First-principles data

compound & symmetry & method & density of states N(E) averaged over approximately E$_F$ ± 0.2 eV [states/eV per atom] & average v$_F$ [10⁵ m/s] & G$_{VRH}$ [GPa] & Young's modulus (Voigt–Reuss–Hill average) [GPa] & elastic modulus C$_{11}$ [GPa] & elastic modulus C$_{12}$ [GPa] \\
\hline
IrSn$_2$ & Fm-3m, cubic & r2SCAN & 0.414 & 8.017 & 36.89 & 101.1 & 184.0 & 101.9 \\